Simulation summary

Crystal & Space group & Case & Theory & Remark & Result & experiment \\
\hline
PtSSe & - & sheet, +2.4% biaxial strain in its plane & GFN1-xTB (tight binding) & - & strain energy 9.991 meV atom⁻¹; mean in-plane stress (σ_xx + σ_yy)/2 (negative in compression) 1.669 N/m & - \\
hexagonal WSe3 (tungsten triselenide) & P6/mmm & - & revTPSS & doubtful: it includes the strain energy of another functional's geometry & formation energy from the elements 0.23 eV/atom & - \\
ZrTa2 & I4/mmm & +3% uniaxial strain along [001], other dimensions held & DFT-LDA & - & electronic DOS in a window of about ±0.2 eV centered on the Fermi energy 1.284 states/eV per atom; strain energy 10.30 meV atom⁻¹; tension-positive uniaxial stress 6.272 GPa & - \\
cubic Pt2WGa & Fm-3m & - & WC & - & electronic DOS in a window of about ±0.2 eV centered on the Fermi energy 0.802 states/eV per atom; Fermi velocity averaged over the Fermi surface 4.449 10⁵ m/s & - \\
BaCa3O4 & C2/m & -2.25% biaxial strain in the (010) plane & HSE06@PBE & - & calculated direct gap E_g,dir 4.752 eV & - \\
monoclinic PbRu3O8 & C2/m & under uniaxial strain of -3% in the [001] direction, other dimensions fixed & r2SCAN meta-GGA & - & electronic DOS in a window of about ±0.4 eV centered on the Fermi energy 0.522 states/eV per atom & - \\
orthorhombic GeSi5 & Imm2 & under uniaxial strain of +1% in the [001] direction & CHGNet 0.3.0 (machine-learned potential) & - & cell volume per atom 21.0 Å³ per atom & - \\
TiSnS2Se2 & Cm & - & DFT (PBE) & - & unit-cell edge length a 12.71 angstrom; lattice constant b 7.644 angstrom; unit-cell edge length c 7.130 angstrom; ρ 4.433 g/cm^3; ⟨d_NN⟩ 2.493 angstrom; cell angle beta (conventional cell) 122.8 deg & - \\
tetragonal barium titanium oxide & P4mm & - & GW (G0W0 from PBE) & - & calculated direct gap E_g,dir 3.520 eV & smallest direct gap = 3.05 eV (298 K, optical absorption) \\
trigonal Zn4S3O & P3m1 & +1% isotropic strain within the (0001) plane & DFT (PBE) & doubtful: it includes the strain energy of another functional's geometry & strain energy -3.772 meV atom⁻¹ & - \\
Sc2In2GaN5 & Cm & - & DFT (PBE) & doubtful: it includes the strain energy of another functional's geometry & formation energy from the elements -0.57 eV/atom & - \\
In2PAs & P-4m2 & -0.8% biaxial strain in the (110) plane & GFN1-xTB (tight binding) & without LO-TO splitting & maximum zone-center phonon frequency (no LO-TO splitting) 332 1/cm & - \\
orthorhombic InGaPBi & Pmm2 & - & DFT-LDA & - & electronic DOS in a window of about ±0.2 eV centered on the Fermi energy 0.079 states/eV per atom & - \\
rhombohedral Li4CoAuIn2 & R3m & - & RPBE & - & electronic DOS in a window of about ±0.2 eV centered on the Fermi energy 0.539 states/eV per atom; spin polarisation near the Fermi level -23.23 %; largest single-site spin moment (m_max) 0.589 Bohr magnetons & - \\
monoclinic Ta6O13 & C2/m & +1.6% isotropic strain within the (001) plane & DFT (PBE) & - & cell volume per atom 14.1 Å³ per atom & - \\
orthorhombic ZrTaGe2 & Immm & - & DFT (PBEsol) & doubtful: it includes the strain energy of another functional's geometry & formation energy from the elements -0.40 eV/atom & - \\